Calculated properties

Cd2N (Pbcn) by DFT-r2SCAN -> crystallographic density Dx 7.830 g/cm3, average distance from each atom to its closest neighbor 2.340 Å, lattice constant a 5.240 Å, b 6.621 Å, c 5.840 Å, mean distance between the cadmium site and the 3 closest atoms 2.344 Å
Hg3Zn4Te7 (R3m), R3m chemical order, 43% hetero-pairs by PET-OMat-S (machine-learned potential) -> atomic volume 33 Å3/atom
tin ditelluride (Pa-3), -1.5% (111) biaxial strain by DFT-HSE06 -> atomic volume 36 Å3/atom
ZnGaSiN3 (Cc) by DFT-HSE06 -> theoretical energy band gap 4.3 eV
TiTa (Pmmn), in the TiMo lattice by DFT-PBEsol -> elastic Debye temperature θD 245.9 K
Co5Ni2Si2Ge2 (P3m1) by DFT-r2SCAN -> mean density of states in a window of roughly ±0.4 eV centred on EF 0.623 states/eV per atom, spin polarisation of the electronic states near the Fermi level -25.45 %, maximum local spin moment 1.554 Bohr magnetons
V5B6 (Cmmm), -1.2% (001) biaxial strain by DFT-r2SCAN -> theoretical energy band gap 0.0 eV
C26H12S8 (P-1) by rVV10 (remark: doubtful) -> electron effective mass 2.77 m_e
Pt4Ni4Ga (I4/mmm) by DFT-HSE06 -> atomic volume 13 Å3/atom
zinc silicon arsenide (Pna21) by PBE0 -> theoretical direct band gap 2.579 eV [measured: ZnSiAs2 (chalcopyrite, I-42d): smallest direct gap = 2.13 eV (300 K, A transition, pseudodirect material)]
PbAs (P-3m1) by optPBE-vdW -> E_f 0.2 eV atom⁻¹
PuCo3C (Pm-3m) by DFT-PBEsol -> total magnetic moment per atom 1.0 μB/atom
Cs4CdZnSi2 (C2/m) by MACE-MPA-0 (machine-learned potential) -> atomic volume 39 Å3/atom
RbHgTlCl6 (P312), in the CsHgTlCl6 lattice by DFT-r2SCAN -> bulk modulus B 10 GPa
MoNiAg2Al6 (Amm2), uniaxial strain ∥ [100]: -2% by DFT-HSE06 -> mean density of states in a window of roughly ±0.2 eV centred on EF 0.205 states/eV per atom, E(ε) − E(0) 2.858 meV per atom, σ (uniaxial, tension positive) -2.874 GPa
RhNiAgIn3 (Amm2), +2% (001) biaxial strain by DFT-PBEsol -> atomic volume 17 Å3/atom